Computed values

*CH2CHCH2 → *CH2CHCH + *H on the Co/Si-terminated CoSi2(110) facet
functional: optB88-vdW//rev-vdW-DF2
remark: the same calculation in rev-vdW-DF2 missed its lab check
activation barrier from the adsorbed reactant: 0.70 eV

amorphous InZnO_x (In/Zn = 2/1), O atom (bonded to 4 In at 2.17 to 2.41 Å), non-defective cell, melt-quench realization 8
functional: r2SCAN meta-GGA
remark: such values missed their lab check; a learned potential made the glass; the sign means little, as η is near 1
quadrupole coupling C_Q of ¹⁷O: 2.17 MHz
field-gradient asymmetry η: 0.94

amorphous SiO2 surface carrying 4.1 × 10¹⁴ OH/cm², band of the scissor of CH2 bonded to C and N (mixed with the antisymmetric deformation of CH3 bonded to C; one mode per cell) at the reacting site after the step O-H* + SiMe3(NEt2) → O-SiMe2(NEt2)* + CH4, slab model with a cell area of 1.5 nm²
functional: r²SCAN+rVV10
remark: one small patch, and a learned potential made the glass; the product may have lower forms
share of the named motion in the band: 61 %

zinc-blende GaP, vacancy-oxygen pair (V_Ga–O_P), charge -1, spin 1/2, about C1 symmetry, nucleus: Ga with 4 P at 2.36 to 2.41 Å, 5.58 Å from the atom with the most spin
functional: PBEsol on HSE06 geometries
net spin on the atom (in its Voronoi cell): 0.028 electrons

baddeleyite (O2Zr), titanium-hafnium pair (Ti_Zr–Hf_Zr), charge -2, spin 1, about C1 symmetry, nucleus: Ti with 7 O at 2.15 to 2.34 Å, part of the defect and with the most spin
functional: DD-PBE0 on HSE06 geometries
remark: not checked against measurements
quadrupole coupling eQVzz/h of ⁴⁷Ti: -19.9 MHz

hydroxylated α-Al2O3(0001) termination with 15.3 μ-OH/nm², N atom (in a molecule with no bond to the surface; bonded to 2 C and Si; accepting an H bond from O) of intact adsorbed SiMe3(NMe2), surface coverage 0.73 nm⁻²
functional: PBEsol ΔSCF on r²SCAN+rVV10 geometries
remark: its lab check passed, but had no case like this
core-level N 1s binding energy (from the vacuum level of the adsorbate-free surface, calibrated to one measured line): 403.36 eV

ligand-exchange pathway from MoHF5 + BH3 to MoH2F4 + BH2F in the gas phase
functional: ωB97X-D3(BJ)
B-F distance (new bond in the second product): 1.32 Å
B-F Mayer bond order (new bond in the second product): 1.21
Hirshfeld charge on the B in the second product: 0.26 e

amorphous phase of In-Ga-Zn-O with 5:1:3 cation stoichiometry, O atom (neighbours Zn at 1.99 Å (which has 3 O), In at 2.13 Å (5 O), In at 2.25 Å (6 O), In at 2.41 Å (5 O); 2.51 Å from the defect) at an O vacancy (charge 0; the missing O was bonded to 2 In and 2 Zn; nearest metals Zn at 1.6 Å, Zn at 1.7 Å, In at 2.0 Å, In at 2.3 Å and Ga at 3.3 Å), broadening width 1 eV, energies corrected to reproduce the experimental peak in ZnO
functional: r²SCAN with a full core hole
remark: such values missed their lab check; a learned potential made the glass; the structure isn't a minimum in HSE06
onset of the O K-edge absorption (where the cross-section reaches 0.25 Mb): 530.71 eV
centroid of the O K-edge absorption (over 528 to 548 eV): 538.11 eV
peak energy of the O K-edge absorption (1st of 3 peaks): 532.9 eV
peak energy of the O K-edge absorption (2nd of 3 peaks): 538.0 eV
peak energy of the O K-edge absorption (3rd of 3 peaks): 542.6 eV

HfSiO4 on Si(001), O atom (bonded to 1 Si at 1.62 Å and 2 Hf at 2.21 to 2.30 Å; 2.2 Å from the defect's centre; 5.3 Å into the amorphous HfSiO4 from the interface) at an O vacancy (charge 0; 5.7 Å into the amorphous HfSiO4 from the interface) in a stack
functional: HSE06 hybrid DFT
remark: one small model of the interface
intrinsic-atomic-orbital (IAO) charge of O (ground state): -0.89 e

shorted FeCAP made of (001)-oriented Pca21 ZrO2 and Mo(110) electrodes, 8 cation planes thick, bcc Mo strained to fit the film, abrupt single-domain model, polarization counted from cubic fluorite, with 1/2 H added for each outermost cation at its top interface, polarized toward the top interface, at the interface that the polarization points toward
functional: r²SCAN+rVV10
remark: not checked against measurements; the film reconstructed here
areal density of contacts from the film's H to the electrode's Mo: 6.3 per nm²
shortest length of contacts from the film's H to the electrode's Mo: 1.79 Å
mean length of contacts from the film's H to the electrode's Mo: 1.90 Å
areal density of contacts from the film's O to the electrode's Mo: 11.3 per nm²
shortest length of contacts from the film's O to the electrode's Mo: 2.15 Å
mean length of contacts from the film's O to the electrode's Mo: 2.19 Å

the reaction HCOOH* → COOH* + H* on Ir(111) precovered with 1.9 (EtCp) per nm², 1.61 nm² cell
functional: rev-vdW-DF2
remark: this method missed its lab check on clean surfaces' barriers
activation barrier from the adsorbed reactant: 0.55 eV
reverse activation barrier from the separately adsorbed products: 1.20 eV

GaN(0001), with three F for every four top Ga atoms, etch step *GaF + HCl(g) → *GaF-Cl + H (on 1 N), where Cl is shared with Ga (HCl splitting its H-Cl bond), at a site where one Ga atom starts bonded to F at 1.77, N at 1.95, N at 1.97, N at 1.97 Å, 1.05 nm² cell
functional: r²SCAN+rVV10
remark: not checked against measurements; the polar slab has an unscreened field
adsorption energy before reaction (negative if bound): -0.20 eV